compound; symmetry; theory; remark; average electron effective mass [m_0]
Mg2Hg2SSe3; P3m1; GLLB-SC; -; 0.10
ZnRbAs; P-6m2, hexagonal; PBEsol+D3(BJ); -; 0.06
Fr3TeSe; P-6, hexagonal; DFT-PBEsol; doubtful; 0.40
CdHgBeS3; Imm2, orthorhombic; DFT (r2SCAN); -; 0.18